CrGa4 (No. 229), r²SCAN geometry by r2SCAN + Boltzmann transport with a constant mean free path (remark: this method missed its lab check; the mean Hall coefficient's sign depends on the scattering that is assumed; may not be converged) => ordinary Hall effect (OHE) coefficient at 295 K (weak field, negative for electrons) 51.2 ×10⁻¹⁰ m³/C
Al (Fm-3m), r2SCAN structure by LAK + Boltzmann transport with a constant relaxation time (remark: the same calculation in r2SCAN missed its lab check on Hall coefficients for a constant mean free path) => ordinary Hall effect (OHE) coefficient at 295 K (weak field, negative for electrons) 0.051 ×10⁻¹⁰ m³/C
CaMgPb (Pnma), r2SCAN structure, axes b < a < c by r2SCAN + Boltzmann transport with a constant mean free path (remark: this method missed its lab check; its Fermi surface is small, so slight doping could change this greatly; the bands' parts of the mean Hall coefficient nearly cancel, so unequal scattering could change even its sign) => ordinary RH (B ∥ a, B → 0, 295 K) -687 ×10⁻¹⁰ m³/C, low-field Hall coefficient R0 for H ∥ b at T = 295 K 425 ×10⁻¹⁰ m³/C, ordinary weak-field Hall coefficient at 295 K with the field along the c axis (negative for electron-like carriers) 312 ×10⁻¹⁰ m³/C, directional mean of the ordinary Hall coefficient for ωcτ ≪ 1 at 295 K (RH < 0 for electrons) 16.8 ×10⁻¹⁰ m³/C
delta-Ga (R-3m), r2SCAN structure by LAK + Boltzmann transport with a constant mean free path (remark: the same calculation in r2SCAN missed its lab check; the mean Hall coefficient's sign depends on the scattering that is assumed) => ordinary RH (B ∥ a, B → 0, 295 K) -0.257 ×10⁻¹⁰ m³/C, ordinary weak-field Hall coefficient at 295 K with the field along the c axis (negative for electron-like carriers) -0.675 ×10⁻¹⁰ m³/C, directional mean of the ordinary Hall coefficient for ωcτ ≪ 1 at 295 K (RH < 0 for electrons) -0.397 ×10⁻¹⁰ m³/C
Li2CuSn2 (No. 141), r²SCAN geometry by r2SCAN + SOC + Boltzmann transport with a constant relaxation time (remark: the same calculation in r2SCAN missed its lab check on Hall coefficients for a constant mean free path) => ordinary RH (B ∥ a, B → 0, 295 K) 3.32 ×10⁻¹⁰ m³/C, ordinary weak-field Hall coefficient at 295 K with the field along the c axis (negative for electron-like carriers) 1.34 ×10⁻¹⁰ m³/C, directional mean of the ordinary Hall coefficient for ωcτ ≪ 1 at 295 K (RH < 0 for electrons) 2.67 ×10⁻¹⁰ m³/C
SrCu2Si2 (No. 139), r²SCAN geometry by r2SCAN + Boltzmann transport with a constant relaxation time (remark: this method missed its lab check on Hall coefficients for a constant mean free path) => ordinary RH (B ∥ a, B → 0, 295 K) 0.722 ×10⁻¹⁰ m³/C, ordinary weak-field Hall coefficient at 295 K with the field along the c axis (negative for electron-like carriers) -0.056 ×10⁻¹⁰ m³/C, directional mean of the ordinary Hall coefficient for ωcτ ≪ 1 at 295 K (RH < 0 for electrons) 0.462 ×10⁻¹⁰ m³/C
NaAlSi (P4/nmm), r2SCAN structure by PBEsol + Boltzmann transport with a constant mean free path (remark: the same calculation in r2SCAN missed its lab check; a component's sign depends on the scattering that is assumed; so anisotropic that a polycrystal's value can lie far from the mean) => ordinary RH (B ∥ a, B → 0, 295 K) 92.8 ×10⁻¹⁰ m³/C, ordinary weak-field Hall coefficient at 295 K with the field along the c axis (negative for electron-like carriers) 6.02 ×10⁻¹⁰ m³/C, directional mean of the ordinary Hall coefficient for ωcτ ≪ 1 at 295 K (RH < 0 for electrons) 63.9 ×10⁻¹⁰ m³/C
Y5Pt3 (No. 193), r²SCAN geometry by LAK + Boltzmann transport with a constant relaxation time (remark: the same calculation in r2SCAN missed its lab check on Hall coefficients for a constant mean free path; the mean Hall coefficient's sign depends on the scattering that is assumed; so anisotropic that a polycrystal's value can lie far from the mean) => ordinary RH (B ∥ a, B → 0, 295 K) 0.935 ×10⁻¹⁰ m³/C, ordinary weak-field Hall coefficient at 295 K with the field along the c axis (negative for electron-like carriers) -1.54 ×10⁻¹⁰ m³/C, directional mean of the ordinary Hall coefficient for ωcτ ≪ 1 at 295 K (RH < 0 for electrons) 0.110 ×10⁻¹⁰ m³/C
Y3Pt2Ga9 (No. 71), r2SCAN-relaxed structure, a < b < c by PBEsol + Boltzmann transport with a constant mean free path (remark: the same calculation in r2SCAN missed its lab check; a component's sign depends on the scattering that is assumed; so anisotropic that a polycrystal's value can lie far from the mean) => ordinary RH (B ∥ a, B → 0, 295 K) 4.72 ×10⁻¹⁰ m³/C, low-field Hall coefficient R0 for H ∥ b at T = 295 K 1.14 ×10⁻¹⁰ m³/C, ordinary weak-field Hall coefficient at 295 K with the field along the c axis (negative for electron-like carriers) -0.597 ×10⁻¹⁰ m³/C, directional mean of the ordinary Hall coefficient for ωcτ ≪ 1 at 295 K (RH < 0 for electrons) 1.75 ×10⁻¹⁰ m³/C
Ba2BiSb2 (No. 71), r2SCAN-relaxed structure, a < b < c by HSE06 + Boltzmann transport with a constant relaxation time (remark: the same calculation in r2SCAN missed its lab check on Hall coefficients for a constant mean free path; without dispersion, so weakly bound layers or chains may lie too far apart; a component's sign depends on the scattering that is assumed; so anisotropic that a polycrystal's value can lie far from the mean; numerically unsure, as it hardly conducts in one direction) => ordinary RH (B ∥ a, B → 0, 295 K) -7.54 ×10⁻¹⁰ m³/C, low-field Hall coefficient R0 for H ∥ b at T = 295 K -0.963 ×10⁻¹⁰ m³/C, ordinary weak-field Hall coefficient at 295 K with the field along the c axis (negative for electron-like carriers) 6.48 ×10⁻¹⁰ m³/C, directional mean of the ordinary Hall coefficient for ωcτ ≪ 1 at 295 K (RH < 0 for electrons) -0.673 ×10⁻¹⁰ m³/C
HfRhGe (No. 62), r2SCAN-optimized geometry with lattice parameters b < a < c by r2SCAN + SOC + Boltzmann transport with a constant relaxation time (remark: the same calculation in r2SCAN missed its lab check on Hall coefficients for a constant mean free path) => ordinary RH (B ∥ a, B → 0, 295 K) -0.269 ×10⁻¹⁰ m³/C, low-field Hall coefficient R0 for H ∥ b at T = 295 K 1.70 ×10⁻¹⁰ m³/C, ordinary weak-field Hall coefficient at 295 K with the field along the c axis (negative for electron-like carriers) 1.80 ×10⁻¹⁰ m³/C, directional mean of the ordinary Hall coefficient for ωcτ ≪ 1 at 295 K (RH < 0 for electrons) 1.08 ×10⁻¹⁰ m³/C
Ta2B (I4/mcm), r2SCAN structure by HSE06 + Boltzmann transport with a constant relaxation time (remark: the same calculation in r2SCAN missed its lab check on Hall coefficients for a constant mean free path; the lattice has imaginary phonons at 295 K in one or more functionals; so anisotropic that a polycrystal's value can lie far from the mean) => ordinary RH (B ∥ a, B → 0, 295 K) -1.27 ×10⁻¹⁰ m³/C, ordinary weak-field Hall coefficient at 295 K with the field along the c axis (negative for electron-like carriers) 1.45 ×10⁻¹⁰ m³/C, directional mean of the ordinary Hall coefficient for ωcτ ≪ 1 at 295 K (RH < 0 for electrons) -0.360 ×10⁻¹⁰ m³/C
LaPtIn (No. 189), r²SCAN geometry by PBEsol + Boltzmann transport with a constant mean free path (remark: the same calculation in r2SCAN missed its lab check) => ordinary RH (B ∥ a, B → 0, 295 K) 0.510 ×10⁻¹⁰ m³/C, ordinary weak-field Hall coefficient at 295 K with the field along the c axis (negative for electron-like carriers) 5.83 ×10⁻¹⁰ m³/C, directional mean of the ordinary Hall coefficient for ωcτ ≪ 1 at 295 K (RH < 0 for electrons) 2.28 ×10⁻¹⁰ m³/C
Mg2Ir5AlB2 (No. 127), r²SCAN geometry by r2SCAN + Boltzmann transport with a constant relaxation time (remark: this method missed its lab check on Hall coefficients for a constant mean free path; a component's sign depends on the scattering that is assumed; so anisotropic that a polycrystal's value can lie far from the mean) => ordinary RH (B ∥ a, B → 0, 295 K) 2.14 ×10⁻¹⁰ m³/C, ordinary weak-field Hall coefficient at 295 K with the field along the c axis (negative for electron-like carriers) 0.148 ×10⁻¹⁰ m³/C, directional mean of the ordinary Hall coefficient for ωcτ ≪ 1 at 295 K (RH < 0 for electrons) 1.48 ×10⁻¹⁰ m³/C
NiAs-type CuSn, r²SCAN geometry by PBEsol + Boltzmann transport with a constant relaxation time (remark: the same calculation in r2SCAN missed its lab check on Hall coefficients for a constant mean free path) => ordinary RH (B ∥ a, B → 0, 295 K) -0.479 ×10⁻¹⁰ m³/C, ordinary weak-field Hall coefficient at 295 K with the field along the c axis (negative for electron-like carriers) -0.768 ×10⁻¹⁰ m³/C, directional mean of the ordinary Hall coefficient for ωcτ ≪ 1 at 295 K (RH < 0 for electrons) -0.576 ×10⁻¹⁰ m³/C
Pt2Si3 (P63/mmc), r2SCAN structure by r2SCAN + Boltzmann transport with a constant relaxation time (remark: this method missed its lab check on Hall coefficients for a constant mean free path) => ordinary RH (B ∥ a, B → 0, 295 K) 3.72 ×10⁻¹⁰ m³/C, ordinary weak-field Hall coefficient at 295 K with the field along the c axis (negative for electron-like carriers) 1.40 ×10⁻¹⁰ m³/C, directional mean of the ordinary Hall coefficient for ωcτ ≪ 1 at 295 K (RH < 0 for electrons) 2.94 ×10⁻¹⁰ m³/C